Calculations on WMo7F48 in Immm with HSE06+D3 yield a heat of formation of -2.48 eV per atom.
Calculations on a (010)-oriented surface of Ag6ZnSn intermetallic in Pmm2, no. 25 (sites: 2) with the study of adsorption in the RPA (on RPBE's orbitals and structures) yield an E_top − E_other for CO (RPA, most favorable other site) of -0.04 eV.
Calculations on Ba4Mn3TiO12 in R-3m with r2SCAN yield an average volume per atom of 12.8 A^3/atom.
With r2SCAN+rVV10, we obtain for Ni2SbTe2(0001) surface in P6_3/mmc, no. 194 (NM calculation) an electron work function of 4.88 eV.
Calculations on HfTi5C4 in C2/m with r2SCAN yield a shear modulus of 117 GPa and a modulus of elasticity in tension of 288 GPa.
Calculations on Ca3GeSi2O9 in C2/c with r2SCAN yield a magnetization M of 0.00 μB/atom.
With r2SCAN+rVV10, we obtain for a (001)-oriented surface of indium zirconium telluride In2Zr3Te6 in C2/m, no. 12 a specific surface energy of 0.26 J/m².
With r2SCAN+rVV10, we obtain for a (100)-oriented surface of iron niobium telluride FeNbTe2 in P2_1/c, no. 14 a specific surface energy of 0.19 J/m².